First-principles data

TaCu2Al [P4/mmm], (110) surface, 6.1 Å film / TM / work function 4.44 eV